Calculated properties

| formula | system | functional | shortest Fe-Fe internuclear distance in the cluster [Å] | d_min(O_surf) [Å] | cluster net charge from Bader analysis [e] | Hirshfeld net spin population N↑ − N↓ of the cluster [μB] | adhesion energy relative to the free cluster frozen in its supported geometry (positive = bound) [eV] |
|---|---|---|---|---|---|---|---|
| Fe_6 cluster on the clean wurtzite ZnO(10-10) surface | most favorable stacked or standing-up configuration | r2SCAN+rVV10 | 2.24 | 1.93 | 1.36 | 19.1 | 7.43 |